DFT results

Formula & Case & Functional & Remark & Result \\
\hline
B1 MgO & lithium at the magnesium position next to nitrogen at the oxygen position, charge +3, spin 1/2, about Cs symmetry, nucleus: Mg with 6 O at 1.97 to 2.15 Å and 1 N at 2.46 Å, 2.46 Å from the atom with the most spin & r²SCAN on HSE06 geometries & the isotropic part lacks core polarization & ²⁵Mg isotropic hyperfine coupling constant -1.82 MHz; b(²⁵Mg) = (A∥ − a)/2 -0.39 MHz \\
bare Ag(111) surface & ordered monolayer of the carboxylic acid C12H24O2 (R-COOH → RCOO* + ½ H2, R = undecyl) & rev-vdW-DF2 & not checked against measurements; a small difference, which magnifies errors & reaction energy per additional molecule as coverage goes from 3.97 to 4.63 nm⁻² (negative if favourable) -1.0 eV; reaction energy per additional molecule as coverage goes from 4.63 to 5.56 nm⁻² (negative if favourable) -1.5 eV \\
a free-standing (110) film of 4 cation layers cut from rutile (P42/mnm) SnO2 & 2×1 cell, with 1 × (O replaced by 2 Cl) on each face per 43 Å² cell & r²SCAN+rVV10 & not checked against measurements & cation layer 1–2 spacing change vs. bulk (layer 1 at surface, avg. of both sides) 0.5 %; cation layer 2–3 spacing change vs. bulk (layer 1 at surface, avg. of both sides) 0.1 % \\
non-crystalline Ga-Zn oxide of metal composition Ga:Zn = 2:1 & O atom (bonded to 2 Ga and 1 Zn; 3.17 Å from the defect) at interstitial H (charge -1; as a hydroxyl; nearest metals Ga at 2.4 Å, Zn at 2.4 Å, Zn at 2.5 Å, Ga at 3.0 Å and Ga at 3.4 Å) & r²SCAN & not checked against measurements; a learned potential made the glass; metals trap two of the electrons; includes a lasting rearrangement of the glass; without the cell's charged background, about 0.2 eV higher per unit of positive charge; with the core hole its sign may differ & O 1s binding energy shift in the initial-state approximation, relative to the O mean in the pristine film 0.12 eV; O 1s binding energy shift without final-state effects, relative to the same atom in the absence of the defect 0.05 eV \\
non-crystalline In-Zn oxide of metal composition In:Zn = 2:1 & Zn atom (bonded to 5 O at 1.96 to 2.32 Å), defect-free, quenched sample 5 & r²SCAN & such values missed their lab check; a learned potential made the glass & zinc-67 quadrupolar coupling C_Q 24.1 MHz; electric field gradient asymmetry parameter 0.13 \\
the aqueous conversion of [Cd(SO4)(OH)(H2O)3]⁻ (distorted trigonal bipyramidal, singlet, ligand bound by 1 sulfuryl O) to [Cd(SO4)(OH)(H2O)2]⁻ (tetrahedral, singlet, ligand bound by 1 sulfuryl O) & balanced by liquid water; ligand, in any protonation state: sulfate & LC-ωPBE-D3(BJ)/SMD//B3LYP-D4 with no outer waters & not checked against measurements & ΔG° at 25 °C -1.8 kJ/mol \\
Cl-terminated Si(111) (one Cl per surface Si atom) & etch step (*Si)3SiCl + NH3(g) → (*Si)3Si(NH2) + HCl(g) (NH3 replacing Cl), 1.15 nm² cell & r²SCAN+rVV10 & its k-points omit Γ, so the gap may be too wide & theoretical energy gap E$_{g}$ of the thin slab with its surface states prior to the reaction 1.32 eV; theoretical thin-slab band gap including surface states after the reaction step and removal of any gaseous product 1.30 eV \\
w-BeO:Zn with Zn at 50% of cation sites & stress-free, one quasi-random Be24Zn24O48 cell, lowest unconstrained path found for polarization reversal in 48 formula units & HSE06 on r²SCAN+rVV10 geometries & not checked against measurements & transition-state energy for polarization switching, relative to the initial polar state 47.7 meV per formula unit \\
the reactant complex of the gas-phase ligand exchange TaF5 + SiCl(CH3)3 → TaClF4 + SiF(CH3)3 & singlet & ωB97X-D3(BJ) & - & entropy with respect to the infinitely separated reactants (298 K, 1 bar) -151.6 J/(mol K); Hirshfeld group charge Q of the atoms originating from the first reactant -0.25 e \\
ScI3 adsorbed on Al/Sc-terminated Al3Sc(111) precovered with 16.4 Al per nm² & 1.16 nm² cell & optB88-vdW//rev-vdW-DF2 & the same calculation in rev-vdW-DF2 missed its lab check on clean surfaces; the surface itself rearranges & adsorbate binding energy (negative = attractive) -3.35 eV; adsorption energy difference from the bare surface (positive if weaker) 0.30 eV \\
combined attack of HF(aq) and H$_{3}$O⁺(aq) that cleaves the Si–N bond in silicon nitride modeled as the cluster Si(NH$_{2}$)$_{3}$-NHSiF$_{3}$ & 3 further explicit waters, etchant at 1 mol/L, its parts already together, associative path & PBE0-D3(BJ)/SMD//B3LYP-D4 & this method missed its lab check; no saddle was found, so a constrained structure stands in for it & G(TS1) − ΣG(isolated reactants) at 25 °C (Si–F bond formation and 2 H transfers) -14.9 kJ/mol \\
bare β-Si3N4(10-10) & Cl atom (in Cl2Si; bonded to Si; one of 2 alike) of reacted SiCl4 (split into Cl2Si (on N) and 2 × Cl (on Si)), coverage 0.76 per nm² & r²SCAN+rVV10 & other products may be lower & length of the Cl–Si bond 2.05 Å; vertical offset Δz from the highest non-H atom of the pre-adsorption surface 2.3 Å \\